Q: What does r²SCAN+rVV10 give for an unsupported 5-cation-layer (111) slab cleaved from ferroelectric o-ZrO2 (Pca21) (polar axis [001], coverage of 4 H2O per 46 Å² on each face, with 1 H⁺ per 46 Å² shifted from the positive face to the negative face) (remark: not checked against measurements)?
A: The change from the bulk in the spacing between cation layers 1 and 2 (counted from the polarization's positive face) is -0.6 %, the change from the bulk in the spacing between cation layers 2 and 3 (counted from the polarization's positive face) is -0.2 %, the change from the bulk in the spacing between cation layers 3 and 4 (counted from the polarization's positive face) is -0.1 % and the change from the bulk in the spacing between cation layers 4 and 5 (counted from the polarization's positive face) is -0.3 %.

Q: What does r²SCAN+rVV10 give for an unsupported 3-cation-layer (001) slab cleaved from ferroelectric o-Hf0.5Zr0.5O2 (Pca21) (c-axis polarization, alternating hafnium and zirconium planes, uptake of 1 OH⁻ per 26 Å² on the positive face and as many H⁺ on the negative face) (remark: not checked against measurements)?
A: The change from the bulk in the spacing between cation layers 1 and 2 (counted from the polarization's positive face) is -3.3 % and the change from the bulk in the spacing between cation layers 2 and 3 (counted from the polarization's positive face) is -2.1 %.